First-principles data

compound & symmetry & system & experiment & method & remark & result \\
\hline
HgAg2GeTe4 & I-42m & +0.5% isotropic strain within the (100) plane & - & DFT-HSE06 & - & volume 32 Å³ per atom \\
AlSrO3 & Pm-3m & shear strain of +1.5% between the [110] and [001] directions & - & CHGNet 0.3.0 (machine-learned potential) & without LO-TO splitting & highest zone-center phonon frequency 568 cm⁻¹ \\
CoMn & Pmma & +0.5% isotropic strain within the (001) plane & - & DFT-HSE06 & - & volume 10 Å³ per atom \\
Rb2TeO3 & P321 & +0.75% isotropic strain within the (0001) plane & - & DFT-r2SCAN & without LO-TO splitting & highest zone-center phonon frequency 766 cm⁻¹ \\
NaKTeBr6 & P312 & uniaxially strained by +1% along [11-20] & - & DFT-r2SCAN & - & lowest optical phonon at the zone centre (negative if imaginary) 10.27 cm⁻¹; mean electronic relative permittivity 3.344; long-wavelength refractive index (mean over directions) 1.829 \\
Ti2LaSrO6 & I-42m & - & - & WC & - & density of states within about 0.2 eV of the Fermi level 0.275 states/eV per atom \\
Zn10TiZr & C2/m & - & - & DFT-r2SCAN & - & volume 15 Å³ per atom \\
HgSe & P3_221 & ε = -2.25% along [1-100], all other strain components zero & - & SevenNet-l3i5 (machine-learned potential) & - & lowest optical phonon at the zone centre (negative if imaginary) 19.66 cm⁻¹ \\
cubic perovskite MgCsCl3 & Pm-3m & - & - & DFT-PBEsol & - & formation energy -2.0 eV per atom \\
Hf4N & Cmmm & - & - & MACE-MPA-0 (machine-learned potential) & without LO-TO splitting & highest zone-center phonon frequency 473 cm⁻¹ \\
GaScSb2Te6 & R3m & - & - & optB86b-vdW & doubtful: it includes the strain energy of another functional's geometry & formation energy -0.4 eV per atom \\
8H-ZnS & - & -2.4% isotropic strain within the (10-10) plane & unstrained ZnS (8H, P63mc): band gap = 3.83 eV & DFT-HSE06 & - & theoretical band gap 3.4 eV \\
Al3In2P4Sb & R3m & - & - & DFT-r2SCAN & - & lowest optical phonon at the zone centre (negative if imaginary) 43.81 cm⁻¹ \\
Ba4As2ClBr & P2/m & - & - & HSE12s & - & volume 38 Å³ per atom \\
Al2InB2N5 & Imm2 & uniaxially strained by +1.5% along [001] & - & DSH & - & theoretical band gap 4.0 eV \\
Si3C & P3m1 & - & - & DFT-PBEsol & - & volume 14 Å³ per atom \\
MoNaCl6 & R-3 & uniaxially strained by +3% along [0001] & - & DFT-r2SCAN & - & density of states within about 0.2 eV of the Fermi level 0.596 states/eV per atom; spin polarisation near the Fermi level 100 %; largest spin moment on one atom 0.837 μB; energy relative to the unstrained cell 1.302 meV/atom; uniaxial stress, positive in tension 0.544 GPa \\
NbTa2C2Si & I4mm & - & - & DFT-HSE06 & without LO-TO splitting & highest zone-center phonon frequency 680 cm⁻¹ \\
In2TeS4 & C2/m & - & - & r2SCAN+D3(BJ)-ATM+SOC & - & formation energy -0.5 eV per atom \\
MnNa2I5Br & I4mm & - & - & DFT-PBEsol & - & volume 36 Å³ per atom \\
SiGe & P-6m2 & - & - & DFT-r2SCAN & - & density 3.925 g/cm³; mean distance to the nearest neighbour 2.380 Å; lattice constant a 3.905 Å; lattice constant c 6.452 Å; shortest distance from Si to another atom 2.365 Å \\
RaLi2SiSe4 & I-42m & - & - & DFT-PBEsol & - & volume 25 Å³ per atom \\
AuPt7 & Fm-3m & - & - & DFT-HSE06 & doubtful: it includes the strain energy of another functional's geometry & formation energy 0.0 eV per atom \\
RbK3Zn2As2H2 & Pm & - & - & DFT-HSE06 & - & theoretical smallest direct gap 2.495 eV \\